DFT results

DFT-r2SCAN predicts that hexagonal Be11C4N2 [P63mc, no. 186] has a heat of formation of -0.50 eV atom⁻¹.
DFT-r2SCAN gives Zr2TeBr6 [C2/m] a heat of formation of -1.50 eV atom⁻¹.